DFT results

According to r²SCAN, the Mg-Au-Ga compound Mg₂AuGa₂ (C2/m) has a R at λ = 450 nm of 71 %, a R at λ = 550 nm of 67 %, a R at λ = 633 nm of 65 % and a R at λ = 650 nm of 65 %.
At the r²SCAN level, the Ba-Sr-Ca compound Ba₃Sr₈Ca₃ (C2/m) shows a ρλ figure of merit along the worst transport axis of 101 ×10⁻¹⁶ Ω m² and a spin polarisation of the current of -12 %.
At the HSE level, zinc indium fluoride (ZnInF₄) (P1) shows a theoretical direct gap E_g^dir of 4.00 eV and a theoretical E_g^SOC of 3.71 eV.
According to r²SCAN, the Rh-Au-Sn compound RhAu₂Sn₄ (C2/m) has an energy width ΔE of the hyperbolic window of 0.00 eV and an average imaginary part of the interband relative permittivity (800–2500 nm) of 46.